Simulation summary

crystal; symmetry; functional; remark; conduction-band effective mass [mₑ]
TeSe3O12; P2; DFT (PBEsol); -; 0.40
NaYIn2Cl6; R3; EV93; -; 1.09
Hf2N2S; I4/mmm; WC; doubtful; 0.31
K2LaBiSe4; P2/m; DFT (r2SCAN); doubtful: two programs disagree under PBEsol; 0.37
Cs2LiGaCl6; P-3m1; r2SCAN-L; -; 0.89
BaSr2Bi2; P-3m1; DFT (r2SCAN); doubtful: two programs disagree under PBEsol; 0.14
Sr2ScNbO6; C2/m; AM05; -; 0.71
K2PBr5; I4mm; DFT (PBEsol); -; 0.55
Ba2HFCl2; P-4m2; DFT (r2SCAN); -; 0.59
BaIn2SnO6; R3; v2-sregTM; -; 0.22
Cs2Be2PAs; P-6m2; DFT (r2SCAN); -; 0.34
Rb2AgRhH6; P-3m1; optB88-vdW; -; 0.80
Mg2LaZnP3; P6_3/mmc; optB86b-vdW; -; 0.46
NaLiPdF6; P312; DFT (r2SCAN); doubtful; 4.38
AuTlBr4; C2/m; r2SCAN+rVV10; -; 0.64
Al2S2Te; I4_1md; hybrid DFT (HSE06); -; 0.50
LaYO2Te; I4mm; hybrid DFT (HSE06); -; 3.99
Lu2MoO6; I-42m; vdW-DF-cx; -; 2.35
KNaTl2O2; Cm; r2SCAN+D3(BJ)-ATM; -; 0.40
LaBiInS4Cl; Cm; DFT (r2SCAN); -; 0.49
LiBa2AgAs2; P-6m2; OFR2; doubtful; 0.39
NbV3O10; Pm; r2SCAN+D3(BJ); -; 2.73
Ca2CdZn2Te5; I-4m2; r2SCAN+D4; -; 0.19
LuScCCl2; P2/m; HSE06+D3(BJ); -; 0.55
BeHg3S4; P-43m; hybrid DFT (HSE06); -; 0.14
AuCdI3; C2/m; rVV10; -; 0.15
TiPb2O6; P-31m; TM; -; 0.24
Ca2PdO4; Cmmm; DFT (PBEsol); -; 1.32
LiNbPtZn; F-43m; DFT-LDA; -; 0.19
Rb2LaScS4; P-3m1; WC; -; 0.82
SrKTlO2; C2/m; HSE06+D3(BJ); -; 0.60
LiHg2TlS4; I-42m; DFT (PBEsol); -; 0.08